We ran MACE-MPA-0 (machine-learned potential) on MgSnO3 [No. 12] and found that its formation enthalpy is -2.19 eV per atom. We ran mBJ on T-phase BiFeO3 (+0.8% equibiaxial strain in (001)) and found that its max. atomic spin moment m_s is 3.987 μB. Experiment gives unstrained BiFeO3 (R3c) an ordered moment of 3.75 μB (for Fe).